First-principles data

Bi2MnScO6 (C2/c) was studied in DFT (r2SCAN), where its formation energy from the elements equals -2.10 eV per atom.

Within r2SCAN+rVV10, Hg8Cd15PdSe16S8 (P1) is found to have a formation energy from the elements of -0.51 eV per atom.